Calculated properties

r2SCAN+rVV10 shifted to the HSE06 gap predicts that C₁₂H₁₆N₄O₆S [P2₁, no. 4] has an index of refraction at 589 nm along a principal axis tilted 43° from a of 1.57, a refractive index for 589 nm light polarised parallel to the b-axis of 1.86 and an index of refraction at 589 nm for light polarized 30° from the c-axis of 1.90. r2SCAN+U+rVV10 predicts that FeH₂C₈O₈F₁₂ [P1̄, no. 2] has a nearest-neighbour H–O distance of 1.01 Å, a nearest-neighbour C–O distance of 1.22 Å, a nearest-neighbour C–F distance of 1.33 Å and a nearest-neighbour Fe–O distance of 2.06 Å. r2SCAN meta-GGA gives NiInTiS₃ [P2₁/m, no. 11] a modulus of the indium nuclear quadrupole coupling e²Qq/h of 62.6 MHz, an In NQR frequency ν_NQR (highest line) of 10.0 MHz, a V_zz(Ti) of -2.72 ×10²¹ V/m², an asymmetry parameter of the electric field gradient at Ti of 0.32, a modulus of the titanium nuclear quadrupole coupling e²Qq/h of 16.3 MHz and a Ti NQR frequency ν_NQR (highest line) of 3.45 MHz. r2SCAN meta-GGA predicts that SrAg₁₀Zn₂ [Fmmm, no. 69] has a L* (CIELAB colour) of 93, a CIELAB a* of 0.00, a b* of 3 and a C*_ab of 3.